Calculated properties

We ran TM on Mo incorporated on the Ir sublattice (Mo(Ir)) in A15 Cr3Ir (1/8 substitution) (remark: doubtful: it includes the strain energy of another functional's geometry) and found that its energy of substitution is 0.9 eV.
We ran HSEsol on NbCuIn2 in P4/mmm, #123 and found that its density of states within about 0.4 eV of the Fermi energy is 0.204 states/eV per atom.
When the (110) surface of HgGeSb2 in I-42d, #122 (d_slab = 4.5 Å) is calculated with MACE-MPA-0 (machine-learned potential), the γ_surf is 0.2 J/m^2.
When a neutral Mo vacancy defect (Vac(Mo)) (site 2 of 2) in MgMo4Ir5 in P4/mmm, #123 (supercell size: 40 atoms) is calculated with PBEsol, the density of states within about 0.4 eV of the Fermi energy is 0.720 states/eV per atom.
We ran rev-vdW-DF2 on Ag substituting for Ta in Ta2GaC MAX phase in P63/mmc (1 in 16) (remark: doubtful: it includes the strain energy of another functional's geometry) and found that its energy of substitution is 3.1 eV.
When a neutral V-on-Au antisite in V4AuSiC2 in P-6m2 (32-atom cell) is calculated with rMS-RPBEl, the density of states within about 0.4 eV of the Fermi energy is 0.681 states/eV per atom.
When a 2D sheet of HfSnSSe3 in Pm, #6 (3-layer) is calculated with HSE06+D3(BJ), the ionization potential (IP) is 6.5 eV.
We ran r2SCAN on the (001) surface of TiV3 in Cmcm, #63 (d_slab = 4.2 Å) and found that its γ_surf is 2.2 J/m^2.
When the (10-11) surface of Ca3Sn in P6_3/m, #176 (d_slab = 12.4 Å) is calculated with vdW-DF3-opt1, the density of states within about 0.2 eV of the Fermi energy is 0.634 states/eV per atom.
When BeAg2SnTeS3 in P1, #1 is calculated with r2SCAN, the me* is 0.18 m_0.
When a neutral Pt interstitial in Pt5S4Se6 in P-3m1 (60-atom cell) is calculated with rVV10, the density of states within about 0.4 eV of the Fermi energy is 0.291 states/eV per atom.
When the (010) surface of CuCdAlTe3 in Cm, #8 (d_slab = 4.3 Å) is calculated with HSE06, the calculated band-gap energy is 2.6 eV.
When the (10-10) surface of Y2MnGa3 in P6_3/mmc, #194 (d_slab = 4.8 Å) is calculated with HSEsol, the work function φ is 3.1 eV.
When Sc4ZrNi5 in P4/mmm, #123 is calculated with PBEsol, the density of states within about 0.2 eV of the Fermi energy is 0.807 states/eV per atom.
We ran LDA on Cd incorporated on the Al sublattice (Cd(Al)) (4-fold site) in MgInAlO4 in Cm, #8 (1/4 substitution) and found that its M_tot per cell is 0.927 Bohr magnetons and its maximum local spin moment is 0.131 Bohr magnetons.
When rock-salt SnSe in Fm-3m is calculated with r2SCAN, the lattice constant a is 6.003 Å. Experimentally, SnSe (Fm-3m) has a = 6.02 Å (cF8).
When NaMgCuF6 in P312, #149 is calculated with r2SCAN, the maximum local spin moment is 1.228 Bohr magnetons.
When Zr2PdAl3 in R-3m is calculated with r2SCAN, the lattice constant a is 5.342 Å and the lattice parameter c is 12.63 Å.
We ran HSEsol on the (11-20) surface of KCrS2 in P-3m1 (7.2 Å film) and found that its calculated band-gap energy is 1.4 eV.
We ran LDA on a neutral Sc interstitial (Sc(i)) in Sc5Sb4Bi in Immm, #71 (relative to the pure elements, supercell of 30 atoms) (remark: doubtful: it includes the strain energy of another functional's geometry) and found that its ΔEf is 1.5 eV.
When Na incorporated on the Ba sublattice (Na(Ba)) in Ba2OsInO6 in Fm-3m, #225 (1/6 substitution) is calculated with HSE06 (remark: not the ground state), the calculated largest energy gap near the Fermi level is 1.541 eV, the calculated electronic gap between occupied and empty levels is 0.000 eV, the M_tot per cell is 8 Bohr magnetons and the maximum local spin moment is 1.600 Bohr magnetons.
We ran mBEEF on the (101) surface of SrNi4In2 in I4/mcm, #140 (d_slab = 8.3 Å) and found that its density of states within about 0.2 eV of the Fermi energy is 0.772 states/eV per atom.
When the (010) surface of Pb3S2Se in Immm, #71 (d_slab = 12.0 Å) is calculated with PBEsol, the electron affinity (EA) is 3.4 eV.
When the (001) surface of pyrite-type palladium diselenide (d_slab = 6.2 Å) is calculated with r2SCAN, the average nearest-neighbour interatomic distance is 2.468 Å, the film thickness t from the outermost nuclear positions is 4.785 Å and the smallest interatomic separation is 2.433 Å.